* Be substituted at the Ti position in non-crystalline TiSi, mean over sites: DFT (r2SCAN) (remark: a learned potential made the glass) magnetic moment on Be 0 Bohr magnetons, separation of the beryllium atom from its closest neighbor 2.33 angstrom
* Be substituted at the Ru position in non-crystalline Ru50Ti50, mean over sites: DFT (r2SCAN) (remark: a learned potential made the glass) magnetic moment on Be 0 Bohr magnetons, separation of the beryllium atom from its closest neighbor 2.40 angstrom